Compound, Case, Theory, Remark, Result
bare rutile TiO2(110), "reaction SiMe3(NMe2) → SiMe3* + NMe2* (dissociative adsorption), 1.15 nm² cell", RPBE//r2SCAN+rVV10, not checked against measurements; sensitive to the slab's thickness, E_ads of the unreacted molecule (negative = bound) 0.81 eV; reaction energy from separated reactants to product -0.12 eV
Si–Si bond cleavage by water in the presence of aqueous ethylenediamine in the Si model cluster Si(SiH3)(OH)2-SiH3, "3 additional explicit H₂O, etchant at 1 mol L⁻¹, associative reaction path", PBE0-D3(BJ)/SMD//B3LYP-D4, this method missed its lab check, Gibbs free energy barrier at 25 °C (largest rise from the reactants or any preceding minimum) 58.1 kJ/mol; common logarithm of the transition-state theory (TST) rate per bond per second in 1 molar etchant at 25 °C 2.6
β-Si3N4(0001) with 6.0 NH2 and 6.0 NH per nm², "reaction N-Hf(C5H5)(NMe2)2* + NH3 → N-Hf(C5H5)(NH2)(NMe2)* + HNMe2 (co-reactant's ligand exchange; following N-H* + HfCp(NMe2)3 → N-Hf(C5H5)(NMe2)2* + HNMe2; the grafted Hf is bonded to one NH of the surface), 1.50 nm² cell", RPBE//r2SCAN+rVV10, r2SCAN+rVV10 missed its lab check on barriers, "activation barrier from the adsorbed state 1.03 eV; apparent activation energy (TS relative to the separated reactants) 1.07 eV; reverse barrier from the adsorbed products 0.36 eV; ΔE‡_overall, largest rise from any state to a subsequent one, desorption step included 1.07 eV"
"wz-Al0.67Sc0.33N with Hf and compensating vacancies on 6.25% and 2.08% of the cation lattice sites, respectively", "zero external stress, random alloy modelled by one Al28Sc16Hf3N48 SQS, no domain walls", LDA, not checked against measurements, elastic modulus C11 287 GPa; elastic modulus C12 160 GPa; elastic modulus C13 139 GPa; elastic modulus C33 165 GPa; elastic modulus C44 104 GPa
a-In-Zn-O (cation ratio In:Zn = 1:1), "H atom (neighbours Zn at 1.70 Å (which has 3 O), In at 2.15 Å (5 O), In at 2.24 Å (5 O); nearest O at 2.68 and 2.70 Å) at an O vacancy holding two H (charge +2; as one H on metal and a hydroxyl; the missing O was bonded to 3 In and 1 Zn; nearest metals Zn at 1.9 Å, In at 2.2 Å, In at 2.2 Å, In at 2.7 Å and Zn at 3.3 Å)", r2SCAN, "such values missed their lab check, which had only other elements; a learned potential made the glass; the structure isn't a minimum in HSE06", nuclear quadrupole coupling constant C_Q of ²H 0.037 MHz; EFG tensor asymmetry 0.52
"H atom transfer from adsorbed CH3CH(CH3)NCHC to the Si-terminated NiSi2(111) surface, leaving CH3C(CH3)NCHC*", -, RPBE//rev-vdW-DF2, not checked against measurements, "reaction energy E_rxn, non-interacting separate adsorbates 0.88 eV"
SiN(CH3)2* → N(CH3)2* + Si* on the (110) face of Mo3Si terminated by Si, -, RPBE//rev-vdW-DF2, not checked against measurements, "reaction energy E_rxn, non-interacting separate adsorbates -0.01 eV"
added Si atom in a-Ru37Ta37N26, "atom relaxed after insertion at the largest voids, unweighted mean over sites", r2SCAN, this method missed its lab check; a learned potential made the glass; other atoms move most in some hops; single hops understate the barrier to diffusion, "lowest single-hop migration barrier 1.09 eV; insertion energy at the transition state of the easiest hop, with respect to bulk Si 1.66 eV"
"hydroxylated monoclinic HfO2(-111), with 2.3 terminal OH and 2.3 bridging OH per nm²", "C atom (bonded to 3 H and S) of intact adsorbed MeSH, coverage 0.76 per nm²", r2SCAN ΔSCF on r2SCAN+rVV10 geometries, "its lab check passed, but had no case like this", BE(C 1s) relative to E_vac of the surface prior to adsorption (single-line experimental calibration) 290.47 eV
Mo(110)-(2×1) with 0.5 ML of O in threefold hollow sites, "C atom (in CH3; bonded to 3 H, and to 3 Mo of the surface) of reacted AlMe2(OiPr) (split into C4H10AlO (on Mo and O) and CH3 (on Mo)), adsorption density 0.89 nm⁻²", PBEsol ΔSCF on r2SCAN+rVV10 geometries, not checked against measurements; other products may be lower, "C 1s binding energy shift relative to C bonded to 3 H and Al in gas-phase dimethylaluminum isopropoxide, after adding the work function of the adsorbate-free surface -0.60 eV"
CH2C(CH2)NCCHN adsorbed on Ni-terminated δ-Ni2Si(100) (axes b < a < c), -, rev-vdW-DF2, -, closest C(ads)–Ni(surf) contact 1.95 Å; closest N(ads)–Si(surf) contact 1.80 Å; closest N(ads)–Ni(surf) contact 1.92 Å; length of the longest C-C bond within the adsorbed species 1.49 Å; largest C-N bond length inside the adsorbate 1.36 Å
gas-phase reaction ZrCl3(NMe2) → ZrHCl3 + MeN=CH2, -, ωB97M-V//PBE0-D3(BJ), not checked against measurements, "ΔH_rxn at 298 K 229.8 kJ/mol; ΔG (298 K, 1 bar) 182 kJ/mol; ΔG (500 K, 1 bar) 147 kJ/mol; ΔG (700 K, 1 bar) 113 kJ/mol"
the reaction COOH* → CO2* + H* on Al/Rh-terminated RhAl(110), -, harmonic transition-state theory on r2SCAN+rVV10//rev-vdW-DF2, the same calculation in rev-vdW-DF2 missed its lab check on barriers, "log10 of the rate constant of the forward reaction in s⁻¹ at 200 °C 1.6; log10 of the rate constant of the forward reaction in s⁻¹ at 300 °C 3.6; log10 of the rate constant of the forward reaction in s⁻¹ at 400 °C 5.1; lg(k_rev/s⁻¹) at 300 °C, site-normalised, unit coverages 2.3"
"4H-SiC(0001), with one OH on each top Si atom", "ordered monolayer of the silanetriol C18H40O3Si (O-H* + R-Si(OH)3 → O-Si(OH)2R* + H2O, R = octadecyl), 4.07 molecules per nm², 1 per cell", BEEF-vdW on rev-vdW-DF2 geometries, this kind of calculation missed its lab check; on the hexagonally stacked one of this polytype's two terraces; such changes were mostly too negative; the silanes aren't cross-linked, "ΔΦ (vacuum level shift, no band bending) 0.78 eV"
amorphous InGaZnO_x (In/Ga/Zn molar ratio 4/2/3), "H atom (neighbours Zn at 1.63 Å (which has 3 O), In at 1.92 Å (5 O), In at 2.40 Å (5 O); nearest O at 2.30 and 2.65 Å) at interstitial H (charge -1; as H on metal; nearest metals Zn at 1.6 Å, In at 1.9 Å, In at 2.4 Å, In at 3.1 Å and In at 3.2 Å)", LAK on r2SCAN geometries, "such values missed their lab check, which had only other elements; a learned potential made the glass; usually not the lowest form at this charge; includes a lasting rearrangement of the glass", nuclear quadrupole coupling constant C_Q of ²H 0.076 MHz; EFG tensor asymmetry 0.30
the gas-phase protolysis Rh(CH2CHCH2)(CO)2 + HI → RhI(CO)2 + CH3CHCH2, -, CCSD(T)//ωB97X-D3(BJ), "the same calculation in ωB97M-V missed its lab check on activation energies; its basis overbinds saddles with such heavy atoms, so the barrier is probably too low", 298 K enthalpy of the transition structure for elementary step 1 of 2 on the singlet PES relative to infinitely separated reactants 2.6 kJ/mol
reaction RhCp(CO)* → Rh(Cp)* + CO* on Rh(211), -, rev-vdW-DF2, -, "length of the breaking Rh-C bond in the transition state 2.70 Å; modulus of the imaginary harmonic frequency of the transition structure on a rigid slab 220 cm⁻¹; Q_ads^TS (Bader, net) -0.26 e; zero-point energy contribution to the forward activation barrier -0.03 eV"
c-BN, "nitrogen self-interstitial, lowest-energy structure taken separately for each charge", DD-r2SCAN, not checked against measurements, "relaxation volume (charge state +1, electron reservoir at the VBM) 10.4 Å³; ΔV_rel (q = +1, EF = EC) 11.0 Å³; lowest (most negative or least positive) strain derivative of the formation energy among defect orientations, (001) biaxial tension, charge state +1, Fermi level at the valence band maximum -529 meV/%; max. slope of formation energy vs. (001) biaxial tensile strain across orientational variants of the defect, q = +1, EF = VBM -192 meV/%; strain derivative of the defect formation energy for uniaxial stress along [110] (tensile strain positive), charge state +1, EF at the VBM, minimum over defect orientations -267 meV/%; maximum strain derivative of the defect formation energy over orientations, uniaxial tension along [110], charge state +1, Fermi level at the VBM -97 meV/%"
amorphous InGaZnO_x (In/Ga/Zn molar ratio 1/3/2), "O atom (neighbours Ga at 1.82 Å (which has 4 O), Ga at 1.83 Å (4 O), Zn at 2.11 Å (4 O)), no defects, quench #2, broadening = 1 eV, energy calibrated to expt. ZnO peak", r2SCAN with a full core hole, not checked against measurements; a learned potential made the glass, "maximum cross-section σ_max of the 1st of 4 O K-edge absorption peaks 1.07 Mb; σ_peak (O K-edge, 2nd of 4 peaks) 0.96 Mb; O K-edge XANES peak cross-section (peak 3 of 4) 0.56 Mb; cross section at the 4th of 4 maxima in the O K-edge XANES 0.38 Mb"
substrate-free 1L 2H-MoS2 with one Sn adatom, -, HSE06, not checked against measurements, binding energy of the free neutral atom to the sheet (positive if bound) 0.76 eV
amorphous InGaZnO_x (In/Ga/Zn molar ratio 2/1/1), "O atom (bonded to 2 In, 1 Ga and 1 Zn; 3.94 Å from the defect) at an O vacancy (charge +2; the missing O was bonded to 1 In and 2 Ga; nearest metals In at 2.0 Å, Ga at 2.6 Å, Ga at 2.7 Å, Zn at 3.1 Å and Zn at 3.3 Å)", LAK on r2SCAN geometries, such values missed their lab check; a learned potential made the glass, ¹⁷O quadrupole coupling C_Q (eQV_zz/h) 1.99 MHz
a parallel bilayer of GaSe-type AlS on H-MoTe2 sliding from AbA BccB to AbA CaaC stacking, "sites lettered from the bottom, anions in capitals, strained to a common lattice", LDA, not checked against measurements; the LDA lacks long-range dispersion, interlayer binding energy (in AbA BccB stacking) 10.33 meV/Å²
hydrogenated a-SiC containing 42 atom % H (Si40C44H60 supercell), "reaction Si-CH3 + H2 → Si-H + CH4 of one molecule with one Si-CH3 bond, at one 1.88 Å bond picked as typical, with the attacked Si bonded to 4 C, and the leaving C to 3 H and 1 Si at angles of 106°, 108° and 120° to the bond, with the molecule beside it, before it reacts", r2SCAN+rVV10, the glass is a bond-switching model, Si–C distance for the scissile bond (attacked to departing atom) 1.88 Å; r(Si_attacked–H_mol) for the molecule's attacking atom 4.12 Å; distance d(H–H) between the molecule's attacking atom and the atom being transferred 0.75 Å; separation between the departing carbon and the hydrogen being transferred 3.54 Å
interstitial O in amorphous In-Ga-Zn oxide (In:Ga:Zn = 10:1:1), "at a site where it rests at charge 0 as a peroxide ion, with O bonded to In at 2.13 Å, In at 2.20 Å, and O bonded to In at 2.14 Å, In at 2.29 Å, In at 2.47 Å", r2SCAN, "a learned potential made the glass; not checked against measurements, and a related check on crystals missed; a single hole may be bound too weakly; one site in one model", (0/−) level's depth below the conduction band minimum 0.88 eV; (−/2−) level's depth below the conduction band minimum 0.47 eV; (0/−) level relative to the valence band maximum 0.21 eV; (−/2−) level relative to the valence band maximum 0.62 eV